Computed values

| Formula | System | Theory | Remark | Absolute IR intensity A per cell (E-field perpendicular to the surface) [km/mol] |
|---|---|---|---|---|
| OH-terminated α-cristobalite SiO$_{2}$(101) with 4.9 single Si-OH groups per nm² | band of the Si-O stretch of O bonded to Hf and Si (mixed with the Hf-O stretch of O bonded to Hf and Si; one mode per cell) at the reacting site after the step Hf-O-H* + ZrCl4 → Hf-O-ZrCl3* + HCl (earlier: HfCl4 binds at O-H and loses Cl as HCl, then H2O replaces the grafted group's Cl with OH, releasing HCl (three times)), 1.6 nm² cell | r2SCAN+rVV10 | not checked against measurements; the product may have lower forms | 260 |
| hydrogen-terminated silicon (110) with one hydrogen atom on every surface atom | band of the rock of CH3 bonded to Si (mixed with the antisymmetric Si-C stretch of CH3 bonded to Si; the 2nd highest in wavenumber of 3 such; 2 modes per cell) at the reacting site after the step Si-H* + SiMe3(NMe2) → Si-SiMe3* + HNMe2, 1.3 nm² cell | r2SCAN+rVV10 | not checked against measurements; this method's intensities are noisy on Si and Ge, and weak ones by twofold or more; the product may have lower forms | 0.0 |